DFT results

PBEsol predicts that ordered TiCrAl3.5Ga2.5 (No. 121) has a volumetric mass density of 5.179 g cm⁻³, an average nearest-neighbor distance ⟨d_NN⟩ of 2.660 Å, a unit-cell parameter a of 5.325 Å, a lattice parameter c of 16.67 Å, a mean bond length at the Al site for 12-fold coordination of 2.755 Å and a mean bond length at the Ga site for 12-fold coordination of 2.767 Å.
PBEsol gives Mn5Si (P-62m) an atomic volume of 10.5 Å³/atom.